Computed values

SiH$_2$Br(ads) → SiHBr(ads) + H(ads) on the Mo(110) surface by RPBE//rev-vdW-DF2 => barrier height from the adsorbed reactant to the transition state 0.11 eV
CH$_3$C(CH$_3$)CH$_3$(ads) → CH$_3$C(CH$_2$)CH$_3$(ads) + H(ads) on the Ru(0001) surface by RPBE//rev-vdW-DF2 (remark: the saddle is mainly another motion than the bond's breaking) => barrier height from the adsorbed reactant to the transition state 0.38 eV